Compound & System & Functional & Adsorbate charge state from Bader charge analysis (net charge, electron gain negative) [e] & Shift in the local vacuum level above the surface upon adsorption [eV] \\
\hline
N$_2$O on chlorinated r-TiO$_2$(110) with terminal and bridging Cl densities of 2.6 and 2.6 nm⁻² & associative (non-dissociative) adsorption at 0.87 nm⁻² & r2SCAN+rVV10 & 0.02 & -0.23 \\